r2SCAN predicts that orthorhombic GaIn2Ir2 (Immm) has a free-carrier plasma frequency of 4.73 eV, a square root of the mean-square Fermi velocity of 6.46 ×10⁵ m/s, a ρλ of 15.2 ×10⁻¹⁶ Ω m², a minimum unscreened plasma frequency of 4.01 eV, a largest intraband plasma frequency of 5.67 eV and a figure of merit ρλ along the optimal transport axis of 10.9 ×10⁻¹⁶ Ω m².